r2SCAN+rVV10 gives F6SbSc (#33) a volume of 15 Å³ per atom.
DFT (r2SCAN) gives titanium monosilicide (#63) a volume of 15 Å³ per atom.